We ran DFT-PBEsol on Mg4SnGeSi2O12 (space group P1) and found that its mean atomic volume is 11.9 Å3/atom. We ran vdW-DF-C09 on a (100)-oriented film of NiPd (approximately 13 Å thick, {111} in cubic notation, with gold replacing the outermost palladium) and found that its work function Φ is 5.18 eV. When the (10-10) surface plane of PtNi (space group R-3m, no. 166) (slab thickness = 3.8 Å) is calculated with DFT (LDA) (remark: doubtful), the net magnetic moment μ is 0.42 Bohr magnetons per atom. When the (100) surface plane of GeSi4 (space group C2/m, no. 12) (H-capped slab of thickness 11.3 Å) is calculated with HSE06@PBE, the EA is 3.37 eV. When an As-on-S substitution in SbSBr (space group Pnma, no. 62) (1 out of 8) is calculated with PBE+D4 (remark: doubtful: the moment doesn't fit the electron count, so bands are partly filled on this k-mesh), the theoretical largest energy gap near the Fermi level is 1.059 eV and the theoretical electronic gap between occupied and empty levels is 0.000 eV. In the lab, undoped SbSBr (SbSI type, Pnma) shows a band gap of 2.22 eV. When an atomically thin sheet of 1T-HfSe2 (space group P-3m1, no. 164) (4L) is calculated with DFT (LDA), the EA is 5.38 eV. When CaAlBSnO6 (space group R3, no. 146) is calculated with DFT-PBEsol (remark: doubtful), the hole effective mass (harmonic mean over directions) is 1.708 m_e. We ran rev-vdW-DF2 on a Ga-on-Pt substitution (next to 2 S and 4 Se) in Pt2SSe3 (space group Pm, no. 6) (1 out of 8) and found that its DOS near E_F (about ±0.4 eV) is 0.217 states/eV per atom. When the (11-20) surface plane of Zr2HfS6 (space group P-3m1, no. 164) (slab thickness = 4.7 Å) is calculated with DFT-PBEsol, the EA is 5.02 eV. We ran DFT-PBEsol on LaYAl2O6 (space group P4/mmm) and found that its mean atomic volume is 10.4 Å3/atom. When La2SrS2Se2 (space group Cc, no. 9) is calculated with SevenNet-0 (machine-learned potential), the E_f is -2.12 eV per atom. When the (11-20) surface plane of Sn2SeTe (space group R-3m, no. 166) (slab thickness = 8.7 Å) is calculated with DFT-r2SCAN (remark: doubtful: it includes the strain energy of another functional's geometry), the surface energy per unit area is 0.20 J m-2. When AuPdPtNi (space group Cm, no. 8) is calculated with DFT-PBEsol, the maximum local spin moment is 0.791 μ_B. We ran SevenNet-0 (machine-learned potential) on AlGaLu2O6 (space group R3, no. 146) and found that its mean atomic volume is 11.0 Å3/atom. When the (001) surface of SrZrO3 (space group Pnma) (8.6 Å film) is calculated with DFT-r2SCAN, the EA is 1.97 eV. When an atomically thin sheet of NbHfS4 (space group P2/m, no. 10) (1 ML) is calculated with PBE+D3(BJ), the E_f is -1.28 eV per atom.